Formula  Space group  System  Functional  VBM depth below vacuum [eV]
KLaS2(11-20) surface  R-3m  8.5 Å film  HSE06  5.07